Task: estimate the r2SCAN result for InCuMg<sub>2</sub> in Amm2.
Answer: quadrupole coupling size (In) 256 MHz and highest NQR line (In) 42.4 MHz